Computed values

Compound; Symmetry; Theory; DFT energy gap change upon transition to the B1 (rock-salt) phase [eV]; Change in volume ΔV/V_0 upon conversion to the B1 (rock salt) phase [%]
zinc-blende LiI; -; the relaxation of a second structure type (r²SCAN+rVV10); 0.00; -17.2
zincblende MgTe; -; the relaxation of a second structure type (r²SCAN+rVV10); -2.12; -22.1
AgBr; F-43m; the relaxation of a second structure type (r²SCAN); -0.24; -20.6
zinc-blende CdO; -; the relaxation of a second structure type (r²SCAN+rVV10); 0.08; -20.1
wurtzite LiBr; -; the relaxation of a second structure type (r²SCAN); 0.23; -17.8
InAs; -; the relaxation of a second structure type (r²SCAN+rVV10); -0.13; -19.5
MgPo; F-43m; the relaxation of a second structure type (r²SCAN); -1.27; -21.7